DFT results

We ran r2SCAN+rVV10 on the reaction SiH3(NiPr2) → SiH3* + NiPr2* (dissociative adsorption) on bare monoclinic ZrO2(-111) (1.33 nm² cell) (remark: charges from the smooth valence density) and found that its net charge on the reacting Zr atom from Bader analysis of the transition state is 2.65 e, its net charge on the reacting O atom from Bader analysis of the transition state is -1.51 e, its net charge on the reacting Si atom from Bader analysis of the transition state is 2.78 e and its net charge on the reacting N atom from Bader analysis of the transition state is -1.22 e.